InMoO₄ (No. 15)
functional: r²SCAN
density of states within about 0.4 eV of the Fermi level: 0.417 states/eV per atom

Al₆Co₂Ni₃Rh (No. 38), neutral antisite aluminum on the nickel sublattice (Al_Ni) (site 2 of 3), 24-atom simulation cell
functional: r2SCAN+rVV10
remark: doubtful: the cells may be in different spin or electronic states, so their differences needn't come from the stated change
density of states within about 0.4 eV of the Fermi level: 0.359 states/eV per atom